Relaxed structures from a DFT study of Sn at the Σ13 (31-40)[0001] symmetric tilt grain boundary in hcp Ru

They can include metastable forms and reference structures, such as a clean host or a free molecule. Learned potentials proposed many of the starting structures, and made any amorphous part.

A periodic cell (Ru143Sn), relaxed in r2SCAN with the first 24 atoms held:
144
Lattice="8.5247 0 0 4.2623 9.7498 0 0 0 23.9904" pbc="T T T"
Ru 3.197 2.252 0.565
Ru 7.459 2.252 0.565
Ru 5.328 8.077 0.669
Ru 9.591 8.077 0.669
Ru 7.459 9.561 0.87
Ru 11.722 9.561 0.87
Ru 5.328 5.434 0.982
Ru 9.591 5.434 0.982
Ru 3.197 6.902 1.822
Ru 7.459 6.902 1.822
Ru 5.328 2.799 1.96
Ru 9.591 2.799 1.96
Ru 5.328 7.674 22.031
Ru 9.591 7.674 22.031
Ru 3.197 2.027 22.169
Ru 7.459 2.027 22.169
Ru 1.066 0.559 23.008
Ru 5.328 0.559 23.008
Ru 3.197 4.686 23.12
Ru 7.459 4.686 23.12
Ru 5.328 3.202 23.321
Ru 9.591 3.202 23.321
Ru 3.197 7.127 23.426
Ru 7.459 7.127 23.426
Ru 3.197 4.313 2.214
Ru 7.459 4.312 2.215
Ru 1.066 0.192 2.476
Ru 5.328 0.193 2.476
Ru 3.198 1.635 3.034
Ru 7.46 1.635 3.035
Ru 5.327 7.286 3.23
Ru 9.592 7.285 3.23
Ru 7.46 8.793 3.569
Ru 11.722 8.795 3.567
Ru 5.328 4.683 3.739
Ru 9.592 4.683 3.738
Ru 3.197 6.146 4.311
Ru 7.46 6.15 4.312
Ru 1.067 2.048 4.521
Ru 5.328 2.048 4.52
Ru 3.198 3.552 4.854
Ru 7.46 3.553 4.851
Ru 5.332 9.187 5.068
Ru 9.589 9.187 5.067
Ru 3.197 0.923 5.609
Ru 7.46 0.92 5.617
Ru 9.59 6.55 5.807
Ru 5.329 6.55 5.806
Ru 7.461 8.055 6.165
Ru 11.723 8.059 6.164
Ru 5.328 3.943 6.365
Ru 9.593 3.944 6.365
Ru 3.198 5.429 6.917
Ru 7.46 5.421 6.901
Ru 1.069 1.315 7.117
Ru 5.327 1.315 7.117
Ru 3.198 2.814 7.455
Ru 7.46 2.818 7.455
Ru 5.335 8.464 7.66
Ru 9.585 8.464 7.659
Ru 3.198 0.184 8.224
Ru 7.46 0.183 8.172
Ru 5.329 5.811 8.399
Ru 9.591 5.81 8.399
Ru 3.198 7.316 8.724
Ru 7.461 7.313 8.739
Ru 5.326 3.228 8.951
Ru 9.594 3.228 8.95
Ru 3.198 4.672 9.499
Ru 7.461 4.659 9.498
Ru 1.109 0.537 9.737
Ru 5.287 0.537 9.736
Ru 3.198 2.074 10.036
Ru 7.461 2.072 10.019
Ru 5.389 7.7 10.157
Ru 9.533 7.7 10.157
Ru 7.462 9.184 10.983
Ru 5.335 5.041 11.122
Ru 9.586 5.041 11.123
Sn 11.723 9.186 11.183
Ru 3.197 6.488 11.333
Ru 7.46 6.514 11.344
Ru 5.335 2.61 11.429
Ru 9.588 2.61 11.429
Ru 5.354 7.473 12.574
Ru 9.565 7.473 12.575
Ru 3.199 1.675 12.674
Ru 7.46 1.697 12.707
Ru 1.116 0.146 12.923
Ru 5.282 0.147 12.921
Ru 3.197 4.305 13.002
Ru 7.46 4.324 13.013
Ru 5.322 2.853 13.824
Ru 9.598 2.853 13.824
Ru 7.46 6.948 13.974
Ru 3.198 6.952 13.959
Ru 5.325 5.432 14.235
Ru 9.594 5.432 14.235
Ru 7.46 9.557 14.525
Ru 11.723 9.563 14.523
Ru 5.329 8.111 15.053
Ru 9.591 8.111 15.053
Ru 3.198 2.461 15.242
Ru 7.46 2.467 15.248
Ru 1.065 0.962 15.589
Ru 5.331 0.962 15.588
Ru 3.198 5.068 15.753
Ru 7.46 5.065 15.757
Ru 5.328 3.593 16.329
Ru 9.592 3.593 16.329
Ru 7.46 7.695 16.54
Ru 11.722 7.695 16.539
Ru 5.328 6.191 16.871
Ru 9.591 6.191 16.87
Ru 3.197 0.561 17.088
Ru 7.459 0.559 17.088
Ru 5.329 8.825 17.627
Ru 9.591 8.825 17.628
Ru 3.197 3.19 17.824
Ru 7.46 3.192 17.827
Ru 1.066 1.685 18.186
Ru 5.329 1.685 18.185
Ru 3.198 5.8 18.379
Ru 7.46 5.8 18.382
Ru 5.329 4.318 18.922
Ru 9.592 4.319 18.922
Ru 7.46 8.431 19.139
Ru 11.723 8.432 19.138
Ru 5.329 6.928 19.467
Ru 9.591 6.929 19.466
Ru 3.198 1.28 19.679
Ru 7.46 1.28 19.678
Ru 5.329 9.562 20.254
Ru 9.592 9.562 20.254
Ru 3.198 3.922 20.421
Ru 7.46 3.922 20.42
Ru 1.066 2.415 20.76
Ru 5.328 2.415 20.76
Ru 3.197 6.513 20.955
Ru 7.459 6.514 20.955
Ru 5.328 5.07 21.515
Ru 9.591 5.069 21.515
Ru 7.46 9.189 21.779
Ru 11.722 9.189 21.779

A periodic cell (Ru143Sn), relaxed in r2SCAN with the first 24 atoms held:
144
Lattice="8.5247 0 0 4.2623 9.7498 0 0 0 23.9904" pbc="T T T"
Ru 3.197 2.252 0.565
Ru 7.459 2.252 0.565
Ru 5.328 8.077 0.669
Ru 9.591 8.077 0.669
Ru 7.459 9.561 0.87
Ru 11.722 9.561 0.87
Ru 5.328 5.434 0.982
Ru 9.591 5.434 0.982
Ru 3.197 6.902 1.822
Ru 7.459 6.902 1.822
Ru 5.328 2.799 1.96
Ru 9.591 2.799 1.96
Ru 5.328 7.674 22.031
Ru 9.591 7.674 22.031
Ru 3.197 2.027 22.169
Ru 7.459 2.027 22.169
Ru 1.066 0.559 23.008
Ru 5.328 0.559 23.008
Ru 3.197 4.686 23.12
Ru 7.459 4.686 23.12
Ru 5.328 3.202 23.321
Ru 9.591 3.202 23.321
Ru 3.197 7.127 23.426
Ru 7.459 7.127 23.426
Ru 3.198 4.313 2.212
Ru 7.459 4.313 2.212
Ru 1.066 0.193 2.476
Ru 5.328 0.192 2.478
Ru 3.198 1.636 3.035
Ru 7.46 1.635 3.035
Ru 5.328 7.283 3.23
Ru 9.591 7.285 3.232
Ru 7.46 8.794 3.571
Ru 11.722 8.794 3.571
Ru 5.329 4.682 3.74
Ru 9.591 4.683 3.733
Ru 3.196 6.151 4.316
Ru 7.461 6.151 4.316
Ru 1.066 2.05 4.52
Ru 5.329 2.051 4.524
Ru 3.196 3.553 4.855
Ru 7.462 3.553 4.854
Ru 5.329 9.189 5.066
Ru 9.591 9.188 5.067
Ru 3.196 0.922 5.609
Ru 7.461 0.922 5.609
Ru 5.328 6.554 5.808
Ru 9.591 6.552 5.82
Ru 7.457 8.059 6.167
Ru 11.726 8.06 6.167
Ru 5.33 3.943 6.37
Ru 9.591 3.949 6.372
Ru 3.202 5.426 6.907
Ru 7.455 5.427 6.906
Ru 1.067 1.319 7.123
Ru 5.329 1.316 7.12
Ru 3.197 2.816 7.459
Ru 7.46 2.816 7.459
Ru 5.329 8.463 7.663
Ru 9.592 8.461 7.658
Ru 3.203 0.181 8.226
Ru 7.455 0.181 8.225
Ru 5.329 5.826 8.402
Ru 9.592 5.833 8.382
Ru 7.457 7.328 8.744
Ru 11.726 7.328 8.745
Ru 5.329 3.217 8.949
Ru 9.591 3.206 8.936
Ru 3.243 4.685 9.513
Ru 7.416 4.686 9.512
Ru 1.068 0.548 9.721
Ru 5.33 0.553 9.753
Ru 3.212 2.051 10.015
Ru 7.447 2.051 10.015
Ru 5.33 7.73 10.162
Ru 9.591 7.748 10.158
Ru 7.46 9.222 10.99
Ru 11.723 9.221 10.988
Ru 5.33 5.086 11.157
Sn 9.592 5.064 11.283
Ru 3.262 6.61 11.342
Ru 7.398 6.609 11.342
Ru 9.592 2.502 11.42
Ru 5.33 2.613 11.432
Ru 5.33 7.534 12.577
Ru 9.592 7.574 12.559
Ru 3.211 1.662 12.681
Ru 7.449 1.662 12.681
Ru 1.067 0.209 12.882
Ru 5.33 0.214 12.883
Ru 3.248 4.282 12.979
Ru 7.41 4.284 12.978
Ru 5.329 2.837 13.831
Ru 9.592 2.857 13.815
Ru 3.196 6.959 13.966
Ru 7.465 6.958 13.965
Ru 5.329 5.447 14.226
Ru 9.592 5.452 14.267
Ru 7.463 9.555 14.497
Ru 11.721 9.555 14.497
Ru 5.33 8.11 15.053
Ru 9.592 8.106 15.062
Ru 3.196 2.462 15.243
Ru 7.463 2.463 15.243
Ru 1.066 0.965 15.578
Ru 5.329 0.959 15.591
Ru 3.203 5.072 15.754
Ru 7.455 5.071 15.754
Ru 5.329 3.596 16.322
Ru 9.592 3.602 16.326
Ru 7.458 7.7 16.543
Ru 11.725 7.7 16.543
Ru 5.329 6.196 16.868
Ru 9.591 6.197 16.867
Ru 3.196 0.561 17.082
Ru 7.462 0.561 17.083
Ru 5.329 8.829 17.629
Ru 9.592 8.827 17.63
Ru 3.198 3.193 17.822
Ru 7.461 3.193 17.822
Ru 1.066 1.686 18.181
Ru 5.329 1.686 18.181
Ru 3.199 5.8 18.376
Ru 7.46 5.801 18.375
Ru 5.33 4.318 18.921
Ru 9.592 4.317 18.921
Ru 7.46 8.432 19.137
Ru 11.723 8.433 19.137
Ru 5.329 6.928 19.466
Ru 9.591 6.928 19.467
Ru 3.197 1.281 19.675
Ru 7.461 1.281 19.675
Ru 5.329 9.562 20.253
Ru 9.591 9.562 20.252
Ru 3.198 3.922 20.42
Ru 7.46 3.922 20.42
Ru 1.066 2.415 20.759
Ru 5.329 2.415 20.759
Ru 3.198 6.514 20.954
Ru 7.46 6.514 20.954
Ru 5.329 5.069 21.513
Ru 9.591 5.07 21.514
Ru 7.46 9.189 21.779
Ru 11.722 9.189 21.779

A periodic cell (Ru143Sn), relaxed in r2SCAN with the first 24 atoms held:
144
Lattice="8.5247 0 0 4.2623 9.7498 0 0 0 23.9904" pbc="T T T"
Ru 3.197 2.252 0.565
Ru 7.459 2.252 0.565
Ru 5.328 8.077 0.669
Ru 9.591 8.077 0.669
Ru 7.459 9.561 0.87
Ru 11.722 9.561 0.87
Ru 5.328 5.434 0.982
Ru 9.591 5.434 0.982
Ru 3.197 6.902 1.822
Ru 7.459 6.902 1.822
Ru 5.328 2.799 1.96
Ru 9.591 2.799 1.96
Ru 5.328 7.674 22.031
Ru 9.591 7.674 22.031
Ru 3.197 2.027 22.169
Ru 7.459 2.027 22.169
Ru 1.066 0.559 23.008
Ru 5.328 0.559 23.008
Ru 3.197 4.686 23.12
Ru 7.459 4.686 23.12
Ru 5.328 3.202 23.321
Ru 9.591 3.202 23.321
Ru 3.197 7.127 23.426
Ru 7.459 7.127 23.426
Ru 3.197 4.312 2.209
Ru 7.459 4.311 2.21
Ru 1.066 0.185 2.478
Ru 5.328 0.185 2.479
Ru 3.197 1.62 3.031
Ru 7.46 1.625 3.032
Ru 5.328 7.271 3.228
Ru 9.592 7.271 3.228
Ru 7.46 8.783 3.572
Ru 11.722 8.786 3.57
Ru 5.331 4.67 3.74
Ru 9.588 4.67 3.74
Ru 3.198 6.135 4.326
Ru 7.46 6.136 4.316
Ru 1.065 2.03 4.523
Ru 5.33 2.03 4.522
Ru 3.198 3.534 4.854
Ru 7.46 3.534 4.861
Ru 5.329 9.171 5.072
Ru 9.591 9.171 5.072
Ru 3.198 0.903 5.625
Ru 7.459 0.898 5.612
Ru 5.33 6.535 5.812
Ru 9.589 6.535 5.812
Ru 7.461 8.036 6.171
Ru 11.723 8.038 6.177
Ru 5.33 3.926 6.365
Ru 9.59 3.927 6.365
Ru 3.198 5.41 6.855
Ru 7.46 5.406 6.895
Ru 1.065 1.282 7.118
Ru 5.331 1.282 7.119
Ru 3.198 2.772 7.429
Ru 7.46 2.788 7.441
Ru 5.333 8.434 7.678
Ru 9.588 8.434 7.678
Ru 3.198 0.139 8.233
Ru 7.461 0.141 8.24
Ru 5.378 5.789 8.389
Ru 9.541 5.789 8.389
Ru 3.199 7.311 8.755
Ru 7.46 7.309 8.773
Ru 5.396 3.168 8.934
Ru 9.525 3.168 8.935
Ru 7.461 4.645 9.545
Sn 3.198 4.599 9.667
Ru 1.049 0.506 9.769
Ru 5.348 0.506 9.769
Ru 3.199 1.934 10.019
Ru 7.46 2.03 10.054
Ru 5.318 7.66 10.171
Ru 9.604 7.66 10.17
Ru 7.46 9.15 11.005
Ru 11.722 9.165 11.035
Ru 5.424 5.052 11.3
Ru 9.496 5.051 11.299
Ru 5.285 2.589 11.407
Ru 9.638 2.588 11.407
Ru 3.196 6.55 11.405
Ru 7.46 6.551 11.352
Ru 5.341 7.554 12.568
Ru 9.577 7.553 12.569
Ru 3.198 1.696 12.679
Ru 7.46 1.722 12.651
Ru 1.061 0.243 12.868
Ru 5.335 0.242 12.869
Ru 3.197 4.354 13.079
Ru 7.46 4.376 13.094
Ru 5.338 2.879 13.812
Ru 9.583 2.879 13.812
Ru 3.198 7.001 13.973
Ru 7.46 7.001 13.977
Ru 5.331 5.487 14.236
Ru 9.589 5.487 14.236
Ru 7.46 9.595 14.487
Ru 11.722 9.601 14.479
Ru 5.328 8.143 15.059
Ru 9.593 8.144 15.059
Ru 3.198 2.49 15.235
Ru 7.46 2.496 15.231
Ru 1.064 0.994 15.577
Ru 5.33 0.994 15.577
Ru 3.197 5.099 15.749
Ru 7.46 5.104 15.758
Ru 5.328 3.623 16.321
Ru 9.592 3.623 16.321
Ru 7.46 7.721 16.544
Ru 11.722 7.725 16.542
Ru 5.326 6.225 16.875
Ru 9.592 6.225 16.875
Ru 3.197 0.583 17.079
Ru 7.459 0.583 17.079
Ru 5.329 8.847 17.628
Ru 9.591 8.847 17.627
Ru 3.198 3.211 17.819
Ru 7.46 3.212 17.818
Ru 1.066 1.707 18.177
Ru 5.329 1.707 18.177
Ru 3.198 5.822 18.381
Ru 7.46 5.822 18.381
Ru 5.329 4.335 18.922
Ru 9.592 4.334 18.921
Ru 7.46 8.45 19.139
Ru 11.722 8.449 19.138
Ru 5.329 6.947 19.468
Ru 9.591 6.947 19.468
Ru 3.197 1.297 19.671
Ru 7.46 1.297 19.67
Ru 5.329 9.575 20.257
Ru 9.591 9.575 20.257
Ru 3.198 3.93 20.419
Ru 7.46 3.93 20.419
Ru 1.066 2.427 20.758
Ru 5.329 2.427 20.757
Ru 3.197 6.523 20.954
Ru 7.46 6.523 20.954
Ru 5.328 5.074 21.515
Ru 9.591 5.074 21.515
Ru 7.46 9.192 21.783
Ru 11.722 9.192 21.782

A periodic cell (Ru143Sn), relaxed in r2SCAN with the first 24 atoms held:
144
Lattice="8.5247 0 0 4.2623 9.7498 0 0 0 23.9904" pbc="T T T"
Ru 3.197 2.252 0.565
Ru 7.459 2.252 0.565
Ru 5.328 8.077 0.669
Ru 9.591 8.077 0.669
Ru 7.459 9.561 0.87
Ru 11.722 9.561 0.87
Ru 5.328 5.434 0.982
Ru 9.591 5.434 0.982
Ru 3.197 6.902 1.822
Ru 7.459 6.902 1.822
Ru 5.328 2.799 1.96
Ru 9.591 2.799 1.96
Ru 5.328 7.674 22.031
Ru 9.591 7.674 22.031
Ru 3.197 2.027 22.169
Ru 7.459 2.027 22.169
Ru 1.066 0.559 23.008
Ru 5.328 0.559 23.008
Ru 3.197 4.686 23.12
Ru 7.459 4.686 23.12
Ru 5.328 3.202 23.321
Ru 9.591 3.202 23.321
Ru 3.197 7.127 23.426
Ru 7.459 7.127 23.426
Ru 3.198 4.31 2.216
Ru 7.459 4.31 2.216
Ru 1.066 0.189 2.472
Ru 5.328 0.189 2.477
Ru 3.196 1.633 3.036
Ru 7.462 1.633 3.036
Ru 5.329 7.281 3.23
Ru 9.59 7.281 3.233
Ru 7.46 8.79 3.573
Ru 11.723 8.79 3.573
Ru 5.329 4.678 3.736
Ru 9.591 4.679 3.735
Ru 3.199 6.143 4.312
Ru 7.459 6.142 4.313
Ru 1.067 2.036 4.538
Ru 5.328 2.039 4.525
Ru 3.201 3.547 4.855
Ru 7.456 3.546 4.855
Ru 5.329 9.181 5.073
Ru 9.591 9.178 5.075
Ru 3.201 0.908 5.619
Ru 7.457 0.909 5.619
Ru 9.591 6.548 5.809
Ru 5.329 6.556 5.814
Ru 7.461 8.048 6.173
Ru 11.722 8.049 6.174
Ru 5.329 3.937 6.367
Ru 9.592 3.937 6.357
Ru 3.198 5.421 6.903
Ru 7.461 5.421 6.903
Ru 1.067 1.325 7.092
Ru 5.329 1.31 7.118
Ru 3.203 2.807 7.455
Ru 7.455 2.806 7.454
Ru 5.33 8.44 7.653
Ru 9.592 8.446 7.675
Ru 3.249 0.186 8.218
Ru 7.41 0.186 8.217
Ru 5.33 5.797 8.387
Ru 9.592 5.795 8.403
Ru 3.2 7.309 8.748
Ru 7.458 7.309 8.749
Ru 5.329 3.207 8.947
Ru 9.591 3.253 8.924
Ru 3.204 4.663 9.484
Ru 7.455 4.662 9.485
Ru 5.331 0.525 9.824
Sn 1.067 0.443 9.94
Ru 3.234 2.07 10.058
Ru 7.426 2.07 10.058
Ru 5.329 7.613 10.181
Ru 9.592 7.652 10.164
Ru 5.329 5.041 11.141
Ru 9.592 5.049 11.113
Ru 7.604 9.073 11.239
Ru 11.579 9.074 11.244
Ru 3.2 6.49 11.333
Ru 7.459 6.49 11.332
Ru 5.33 2.62 11.441
Ru 9.592 2.657 11.45
Ru 9.591 7.481 12.546
Ru 5.33 7.472 12.575
Ru 3.186 1.702 12.685
Ru 7.473 1.702 12.685
Ru 5.329 0.255 12.921
Ru 1.067 0.18 12.97
Ru 3.2 4.346 13.014
Ru 7.457 4.345 13.014
Ru 5.329 2.866 13.832
Ru 9.591 2.873 13.835
Ru 3.195 6.967 13.961
Ru 7.463 6.968 13.962
Ru 5.329 5.458 14.236
Ru 9.591 5.457 14.229
Ru 7.466 9.577 14.483
Ru 11.716 9.578 14.482
Ru 5.329 8.123 15.046
Ru 9.591 8.126 15.035
Ru 3.196 2.472 15.247
Ru 7.461 2.472 15.247
Ru 1.066 0.964 15.58
Ru 5.329 0.968 15.584
Ru 3.197 5.076 15.753
Ru 7.46 5.076 15.754
Ru 5.329 3.603 16.329
Ru 9.591 3.605 16.334
Ru 7.461 7.706 16.532
Ru 11.721 7.707 16.531
Ru 5.328 6.201 16.868
Ru 9.59 6.205 16.863
Ru 3.197 0.566 17.085
Ru 7.459 0.566 17.085
Ru 5.328 8.832 17.624
Ru 9.591 8.832 17.622
Ru 3.199 3.199 17.824
Ru 7.459 3.199 17.824
Ru 1.066 1.692 18.183
Ru 5.329 1.692 18.184
Ru 3.197 5.811 18.377
Ru 7.461 5.811 18.377
Ru 5.329 4.326 18.922
Ru 9.591 4.325 18.922
Ru 7.46 8.437 19.136
Ru 11.722 8.437 19.135
Ru 5.328 6.936 19.466
Ru 9.591 6.937 19.464
Ru 3.198 1.284 19.675
Ru 7.46 1.285 19.676
Ru 5.329 9.566 20.252
Ru 9.591 9.566 20.251
Ru 3.198 3.926 20.421
Ru 7.46 3.926 20.421
Ru 1.066 2.42 20.761
Ru 5.328 2.419 20.76
Ru 3.197 6.516 20.953
Ru 7.46 6.516 20.953
Ru 5.328 5.072 21.515
Ru 9.59 5.072 21.515
Ru 7.46 9.191 21.778
Ru 11.722 9.19 21.778

A periodic cell (Ru143Sn), relaxed in r2SCAN with the first 24 atoms held:
144
Lattice="8.5247 0 0 4.2623 9.7498 0 0 0 23.9904" pbc="T T T"
Ru 3.197 2.252 0.565
Ru 7.459 2.252 0.565
Ru 5.328 8.077 0.669
Ru 9.591 8.077 0.669
Ru 7.459 9.561 0.87
Ru 11.722 9.561 0.87
Ru 5.328 5.434 0.982
Ru 9.591 5.434 0.982
Ru 3.197 6.902 1.822
Ru 7.459 6.902 1.822
Ru 5.328 2.799 1.96
Ru 9.591 2.799 1.96
Ru 5.328 7.674 22.031
Ru 9.591 7.674 22.031
Ru 3.197 2.027 22.169
Ru 7.459 2.027 22.169
Ru 1.066 0.559 23.008
Ru 5.328 0.559 23.008
Ru 3.197 4.686 23.12
Ru 7.459 4.686 23.12
Ru 5.328 3.202 23.321
Ru 9.591 3.202 23.321
Ru 3.197 7.127 23.426
Ru 7.459 7.127 23.426
Ru 3.197 4.313 2.217
Ru 7.46 4.313 2.214
Ru 1.065 0.19 2.477
Ru 5.329 0.19 2.477
Ru 3.197 1.635 3.037
Ru 7.46 1.634 3.038
Ru 5.329 7.284 3.231
Ru 9.591 7.283 3.231
Ru 7.46 8.793 3.569
Ru 11.722 8.791 3.574
Ru 5.328 4.68 3.74
Ru 9.592 4.68 3.741
Ru 3.198 6.147 4.312
Ru 7.46 6.146 4.312
Ru 1.068 2.048 4.527
Ru 5.328 2.048 4.527
Ru 3.198 3.548 4.854
Ru 7.46 3.549 4.854
Ru 5.328 9.187 5.07
Ru 9.592 9.188 5.069
Ru 3.197 0.917 5.613
Ru 7.46 0.918 5.608
Ru 9.593 6.55 5.809
Ru 5.326 6.55 5.809
Ru 7.46 8.056 6.158
Ru 11.723 8.06 6.18
Ru 5.33 3.94 6.368
Ru 9.591 3.94 6.368
Ru 3.198 5.428 6.916
Ru 7.46 5.423 6.904
Ru 1.064 1.299 7.124
Ru 5.332 1.299 7.123
Ru 3.198 2.814 7.473
Ru 7.461 2.814 7.456
Ru 5.328 8.456 7.656
Ru 9.592 8.456 7.656
Ru 3.198 0.17 8.233
Ru 7.461 0.165 8.254
Ru 5.335 5.819 8.418
Ru 9.586 5.818 8.418
Ru 7.46 7.324 8.718
Ru 11.723 7.323 8.738
Ru 5.339 3.219 8.948
Ru 9.582 3.219 8.948
Ru 3.198 4.625 9.434
Ru 7.461 4.658 9.465
Ru 1.068 0.542 9.761
Ru 5.328 0.542 9.761
Ru 3.198 2.033 10.02
Ru 7.46 2.05 10.03
Ru 5.402 7.731 10.159
Ru 9.518 7.732 10.158
Ru 7.461 9.204 11.036
Ru 11.723 9.291 11.027
Ru 5.428 4.979 11.091
Ru 9.494 4.979 11.09
Ru 7.461 6.545 11.315
Ru 5.295 2.582 11.427
Ru 9.626 2.583 11.427
Sn 3.198 6.475 11.364
Ru 5.417 7.517 12.57
Ru 9.505 7.514 12.57
Ru 3.199 1.654 12.685
Ru 7.461 1.698 12.664
Ru 1.06 0.203 12.888
Ru 5.337 0.202 12.888
Ru 7.46 4.333 13.044
Ru 3.198 4.252 13.087
Ru 5.348 2.841 13.825
Ru 9.572 2.841 13.825
Ru 3.198 6.976 13.979
Ru 7.461 6.972 13.984
Ru 5.334 5.445 14.229
Ru 9.586 5.445 14.229
Ru 7.46 9.562 14.5
Ru 11.723 9.581 14.494
Ru 5.322 8.12 15.052
Ru 9.599 8.121 15.051
Ru 3.198 2.466 15.234
Ru 7.46 2.467 15.245
Ru 1.066 0.963 15.588
Ru 5.329 0.962 15.588
Ru 3.198 5.075 15.744
Ru 7.46 5.078 15.752
Ru 5.329 3.603 16.324
Ru 9.591 3.604 16.324
Ru 7.46 7.699 16.541
Ru 11.723 7.706 16.527
Ru 5.326 6.199 16.866
Ru 9.593 6.199 16.866
Ru 3.197 0.562 17.085
Ru 7.46 0.564 17.087
Ru 5.329 8.828 17.628
Ru 9.59 8.829 17.628
Ru 3.198 3.194 17.82
Ru 7.46 3.195 17.823
Ru 1.067 1.69 18.18
Ru 5.328 1.69 18.18
Ru 3.198 5.808 18.38
Ru 7.46 5.805 18.378
Ru 5.329 4.322 18.921
Ru 9.592 4.322 18.921
Ru 7.46 8.434 19.141
Ru 11.722 8.435 19.137
Ru 5.329 6.933 19.466
Ru 9.591 6.933 19.466
Ru 3.198 1.285 19.674
Ru 7.46 1.284 19.674
Ru 5.329 9.564 20.253
Ru 9.591 9.564 20.253
Ru 3.198 3.923 20.418
Ru 7.46 3.924 20.42
Ru 1.066 2.418 20.758
Ru 5.329 2.419 20.758
Ru 3.197 6.516 20.953
Ru 7.46 6.515 20.954
Ru 5.328 5.07 21.513
Ru 9.591 5.07 21.513
Ru 7.46 9.19 21.781
Ru 11.722 9.19 21.782

A periodic cell (Ru143Sn), relaxed in r2SCAN with the first 24 atoms held:
144
Lattice="8.5247 0 0 4.2623 9.7498 0 0 0 23.9904" pbc="T T T"
Ru 3.197 2.252 0.565
Ru 7.459 2.252 0.565
Ru 5.328 8.077 0.669
Ru 9.591 8.077 0.669
Ru 7.459 9.561 0.87
Ru 11.722 9.561 0.87
Ru 5.328 5.434 0.982
Ru 9.591 5.434 0.982
Ru 3.197 6.902 1.822
Ru 7.459 6.902 1.822
Ru 5.328 2.799 1.96
Ru 9.591 2.799 1.96
Ru 5.328 7.674 22.031
Ru 9.591 7.674 22.031
Ru 3.197 2.027 22.169
Ru 7.459 2.027 22.169
Ru 1.066 0.559 23.008
Ru 5.328 0.559 23.008
Ru 3.197 4.686 23.12
Ru 7.459 4.686 23.12
Ru 5.328 3.202 23.321
Ru 9.591 3.202 23.321
Ru 3.197 7.127 23.426
Ru 7.459 7.127 23.426
Ru 3.197 4.313 2.217
Ru 7.459 4.313 2.217
Ru 1.066 0.187 2.476
Ru 5.328 0.186 2.478
Ru 3.198 1.625 3.033
Ru 7.46 1.625 3.033
Ru 5.328 7.275 3.233
Ru 9.591 7.275 3.235
Ru 7.461 8.785 3.573
Ru 11.721 8.785 3.573
Ru 5.328 4.674 3.743
Ru 9.591 4.675 3.742
Ru 3.197 6.136 4.317
Ru 7.46 6.135 4.317
Ru 1.066 2.035 4.519
Ru 5.328 2.036 4.524
Ru 7.462 3.541 4.85
Ru 3.195 3.541 4.851
Ru 5.329 9.173 5.068
Ru 9.591 9.177 5.073
Ru 3.194 0.908 5.615
Ru 7.462 0.908 5.615
Ru 5.328 6.534 5.813
Ru 9.591 6.532 5.814
Ru 7.46 8.042 6.168
Ru 11.723 8.042 6.168
Ru 5.329 3.929 6.359
Ru 9.591 3.917 6.373
Ru 3.198 5.404 6.917
Ru 7.459 5.405 6.917
Ru 1.067 1.296 7.141
Ru 5.329 1.295 7.119
Ru 3.205 2.804 7.455
Ru 7.454 2.804 7.455
Ru 5.329 8.446 7.658
Ru 9.591 8.433 7.666
Ru 3.212 0.145 8.211
Ru 7.446 0.146 8.212
Ru 5.329 5.793 8.422
Ru 9.591 5.792 8.428
Ru 3.198 7.298 8.751
Ru 7.46 7.298 8.751
Ru 5.329 3.235 8.936
Ru 9.591 3.238 8.91
Ru 3.193 4.661 9.539
Ru 7.466 4.661 9.54
Ru 1.068 0.435 9.675
Ru 5.329 0.497 9.743
Ru 3.279 2.008 10
Ru 7.38 2.007 10
Ru 5.329 7.686 10.172
Ru 9.591 7.677 10.171
Ru 7.484 9.174 11.009
Ru 11.695 9.174 11.008
Ru 5.33 5.058 11.164
Ru 9.591 5.114 11.225
Ru 3.208 6.545 11.335
Ru 7.451 6.546 11.335
Sn 9.591 2.486 11.381
Ru 5.329 2.616 11.408
Ru 5.33 7.496 12.563
Ru 9.594 7.519 12.565
Ru 3.281 1.684 12.678
Ru 7.377 1.684 12.678
Ru 5.33 0.19 12.894
Ru 1.067 0.139 12.961
Ru 3.225 4.389 13.006
Ru 7.434 4.391 13.005
Ru 5.329 2.896 13.821
Ru 9.592 2.933 13.839
Ru 3.199 6.985 13.971
Ru 7.46 6.985 13.97
Ru 5.329 5.466 14.238
Ru 9.591 5.481 14.222
Ru 7.464 9.575 14.509
Ru 11.718 9.575 14.509
Ru 5.329 8.144 15.051
Ru 9.591 8.132 15.053
Ru 3.202 2.485 15.229
Ru 7.455 2.486 15.229
Ru 1.066 0.989 15.559
Ru 5.328 0.986 15.585
Ru 3.196 5.083 15.75
Ru 7.461 5.083 15.751
Ru 5.329 3.61 16.328
Ru 9.591 3.598 16.323
Ru 7.461 7.717 16.537
Ru 11.722 7.717 16.537
Ru 5.328 6.207 16.867
Ru 9.591 6.211 16.872
Ru 3.194 0.582 17.077
Ru 7.463 0.582 17.077
Ru 5.328 8.841 17.625
Ru 9.591 8.842 17.623
Ru 3.196 3.207 17.823
Ru 7.461 3.207 17.823
Ru 1.066 1.702 18.185
Ru 5.328 1.7 18.179
Ru 3.198 5.816 18.377
Ru 7.46 5.816 18.377
Ru 5.329 4.333 18.92
Ru 9.591 4.332 18.919
Ru 7.46 8.443 19.138
Ru 11.722 8.443 19.138
Ru 5.329 6.944 19.466
Ru 9.591 6.941 19.465
Ru 3.198 1.289 19.674
Ru 7.459 1.29 19.674
Ru 5.329 9.569 20.254
Ru 9.591 9.569 20.255
Ru 3.198 3.928 20.418
Ru 7.46 3.928 20.418
Ru 1.066 2.422 20.757
Ru 5.329 2.423 20.758
Ru 3.197 6.519 20.952
Ru 7.46 6.519 20.952
Ru 5.329 5.072 21.515
Ru 9.591 5.073 21.517
Ru 7.46 9.192 21.778
Ru 11.722 9.192 21.778
